r2SCAN predicts that ScCu4Sn (space group F-43m, No. 216) has a density of states within about 0.4 eV of the Fermi level of 0.554 states/eV per atom.
r2SCAN gives a Zn_Ni center (site 3 of 4) in Fe3Co2Ni7 (space group Pm, No. 6) (1 in 14) a density of states within about 0.4 eV of the Fermi level of 0.585 states/eV per atom, a spin polarisation near the Fermi level of -50.16 %, a net spin moment of the cell of 32.86 μB and a largest spin moment on one atom of 3.051 μB.
LDA predicts that Br substituting for Se (site 3 of 3) in Sc6BSe5 (space group C2/m) (1 in 15) has a density of states within about 0.4 eV of the Fermi level of 0.474 states/eV per atom.
r2SCAN predicts that a Ca_Mg center in MgTiZn (space group P4/nmm, No. 129) (1 in 8) has a density of states within about 0.4 eV of the Fermi level of 0.696 states/eV per atom.
PBEsol gives a neutral Au_Mg center (next to 2 Au, 4 Mg and 6 Pt) in Mg6Pt5Au (space group P2/m, No. 10) (24-atom cell) a density of states within about 0.4 eV of the Fermi level of 0.234 states/eV per atom.
WC predicts that Au substituting for Ag in AgBiF5 (space group C2/c) (1 in 4) has a density of states within about 0.4 eV of the Fermi level of 0.216 states/eV per atom.
HSE06 gives Ta10Ge7 (space group P-31m, No. 162) a density of states within about 0.4 eV of the Fermi level of 0.378 states/eV per atom.
HSE06 gives Ag substituting for Pd in delta-Pd2Al3 (space group P-3m1) (5.56% Ag) a density of states within about 0.4 eV of the Fermi level of 0.203 states/eV per atom.